{"formula": "Be1 Cd3 S4", "sg": "I4̄2m, no. 121", "case": "Ni-for-Cd substitution (Ni_Cd), Wyckoff site 2a, (x, y, z) = (0, 0, 0), atomic chemical potentials minimizing the defect formation energy", "xc": "r2SCAN with HSE06 band edges", "formation energy with Fermi level at valence band top (charge +2) [eV]": 0.85, "formation energy with Fermi level at valence band top (charge +1) [eV]": 0.24, "formation energy with Fermi level at valence band top (charge 0) [eV]": 0.61, "formation energy with Fermi level at valence band top (charge -1) [eV]": 2.82}
{"formula": "alpha-Mg₂V₂O₇", "case": "Li-for-Mg substitution (Li_Mg), 4e site (0.31, 0.11, 0.18)", "xc": "r2SCAN with HSE06 band edges", "zero phonon line (electron capture at charge 0) [eV]": 3.63, "relaxation energy (electron capture at charge 0) [eV]": 0.81, "mean phonon energy (electron capture at charge 0) [meV]": 79, "lower bound on the Huang Rhys factor (electron capture at charge 0)": 10.3, "classical barrier to nonradiative capture (electron capture at charge 0) [eV]": 2.43, "emission peak if radiative (electron capture at charge 0) [eV]": 2.81}
{"formula": "Al1 C1 N1 Si1", "sg": "P3m1, no. 156", "case": "paired Al-on-Si and Si-on-Al antisites, charge: 0", "xc": "r2SCAN", "energy to exchange two nearby atoms [eV]": 1.19}
{"formula": "Bi2 O21 S6", "sg": "P1̄, no. 2", "case": "Mg-for-Bi substitution (Mg_Bi), 2i site, fractional coordinates 0.34, 0.41, 0.72, growth regime where this defect forms most readily", "xc": "r2SCAN+rVV10 with HSE06 band edges", "remark": "further charges may be stable", "formation energy with Fermi level in mid gap [eV]": 0.34}